Calculated properties

* orthorhombic BaSrPdO3 in Imm2, orthorhombic: r2SCAN heat of formation -2.2 eV/atom
* orthorhombic NiFeVO4 in Imma, orthorhombic: r2SCAN heat of formation -1.9 eV/atom
* hexagonal Sc3Ni2ZnAl3 in P-62m, hexagonal: r2SCAN V/N 16 A^3/atom
* monoclinic K3O(N3) in P2_1/c, monoclinic: r2SCAN+rVV10 calculated Eg 1.6 eV
* YScH4 in P4/mmm: PBE volumetric mass density 3.67 g/cm3, E_compound − E_competing phases 18 meV atom⁻¹, atomization energy per atom 3.57 eV/atom, total DOS at the Fermi energy 0.24 per eV per atom
* cubic PtSiSb in P2_13, cubic: PBE heat of formation -0.4 eV/atom
* tetragonal TiNi6Al in P4/mmm, tetragonal: PBEsol heat of formation -0.5 eV/atom
* hexagonal Ta5Si3C in P6_3/mcm, hexagonal: PBE volumetric mass density 12.58 g/cm3, E_compound − E_competing phases -1 meV atom⁻¹, atomization energy per atom 7.51 eV/atom, total DOS at the Fermi energy 0.42 per eV per atom
* LuIrSe3 in Pnma: r2SCAN volumetric mass density 9.78 g/cm3, E_compound − E_competing phases 116 meV atom⁻¹, atomization energy per atom 4.93 eV/atom
* Ca4AuHgCd2 in P4/mmm: r2SCAN V/N 26 A^3/atom
* orthorhombic Cu2GaSiPS3 in Pmn2_1, orthorhombic: r2SCAN heat of formation -0.5 eV/atom
* orthorhombic ScIrSi in Pnma, orthorhombic: the RPA on formation and cohesion (on PBEsol's orbitals) compound formation energy from RPA total energies -1.15 eV/atom